## amorphous SiO$_2$ with 4.1 OH groups/nm², C atom (in a molecule with no bond to the surface; bonded to O and 2 C) of intact adsorbed acetone, coverage 0.69 per nm²
r²SCAN on r²SCAN+rVV10 geometries results
remark: one small patch, and a learned potential made the glass; the surface is metastable, as it has a lower form; at best metastable, as a reacted form is lower; less sure, as electrons probably drifted into a level that the hole pulls down
Bader charge of C (with the core hole, counting its charge): -0.08 e
adsorbate's gain of Bader electrons with the core hole (which overstates the charge transfer): 0.11

## bare Ru(0001), C atom (bonded to 2 H and 2 C; one of 2 alike) of intact adsorbed BuSH, coverage 0.99 per nm²
r²SCAN on r²SCAN+rVV10 geometries results
remark: at best metastable, as a reacted form is lower; the hole is probably overscreened in this small cell
Bader charge of C (with the core hole, counting its charge): -1.07 e
adsorbate's gain of Bader electrons with the core hole (which overstates the charge transfer): 0.42

## bare Si(100) slab with p(2×2) dimer buckling, C atom (bonded to 2 H, C and Al; C-C 1.52 Å, C-Al 2.03 Å) of intact adsorbed AlEt3, coverage 0.85 per nm²
r²SCAN on r²SCAN+rVV10 geometries results
remark: at best metastable, as a reacted form is lower
Bader charge of C (ground state): -0.56 e
Bader charge of C (with the core hole, counting its charge): -1.27 e
adsorbate's gain of Bader electrons with the core hole (which overstates the charge transfer): 0.26

## bare α-Al2O3(0001), C atom (bonded to 2 F and C, and to O of the surface) of intact adsorbed hexafluorobutadiene, coverage 0.73 per nm²
r²SCAN on r²SCAN+rVV10 geometries results
Bader charge of C (ground state): 1.85 e
Bader charge of C (with the core hole, counting its charge): 0.73 e
adsorbate's gain of Bader electrons with the core hole (which overstates the charge transfer): 0.64

## pristine surface of amorphous InGaZnO$_4$, C atom (in CH3; bonded to 3 H, and to Ga of the surface) of reacted GaMe3 (split into C2H6Ga (on O) and CH3 (on Ga)), coverage 0.86 per nm²
r²SCAN on r²SCAN+rVV10 geometries results
remark: one small patch, and a learned potential made the glass; other products may be lower
Bader charge of C (ground state): -0.45 e
Bader charge of C (with the core hole, counting its charge): -1.22 e
adsorbate's gain of Bader electrons with the core hole (which overstates the charge transfer): 0.38

## 4H-SiC (P6$_3$mc), $\mathrm{V_{C}}$, 4H polytype, charge 0, on the C site with 4 Si at 1.89 Å, atom: C with 4 Si at 1.89 to 1.98 Å, 3.0 Å from the defect
r²SCAN results
remark: the vacancy's electrons may be shared out unevenly
Bader charge of C (ground state): -2.64 e
change in the Bader charge of C (from the perfect crystal): 0.09 e

## bare Ir(111), C atom (bonded to 3 H and C; one of 4 alike) of intact adsorbed Si(OEt)4, coverage 0.98 per nm²
r²SCAN on r²SCAN+rVV10 geometries results
Bader charge of C (ground state): -0.06 e
Bader charge of C (with the core hole, counting its charge): -1.14 e
adsorbate's gain of Bader electrons with the core hole (which overstates the charge transfer): 0.32
range of the initial-state C 1s shifts over the like atoms (highest less lowest): 0.22 eV

## amorphous Si3N4 with 4.3 NH2 and 4.3 NH per nm², C atom (in C2H4O; bonded to 3 H and C) of reacted MeCHO (inserted into a surface Si-N bond), coverage 0.86 per nm²
r²SCAN on r²SCAN+rVV10 geometries results
remark: one small patch, and a learned potential made the glass; the surface is metastable, as it has a lower form; other products may be lower
Bader charge of C (ground state): 0.03 e
Bader charge of C (with the core hole, counting its charge): -1.13 e
adsorbate's gain of Bader electrons with the core hole (which overstates the charge transfer): 0.24